a single Zn adatom on bare monoclinic HfO2(-111) by r2SCAN+rVV10 => distance to the nearest O atom (at its lowest site) 2.11 Å, height above the clean surface's outermost atom (at its lowest site) 1.07 Å, Bader charge (at its lowest site) 0.10 e, magnitude of its Hirshfeld spin moment (at its lowest site) 0.00 μB
one adsorbed Fe atom on the bare (100) surface of MgO by r2SCAN+rVV10 => distance to the nearest O atom (at its lowest site) 1.89 Å, height above the clean surface's outermost atom (at its lowest site) 2.00 Å, Bader charge (at its lowest site) -0.08 e, magnitude of its Hirshfeld spin moment (at its lowest site) 3.86 μB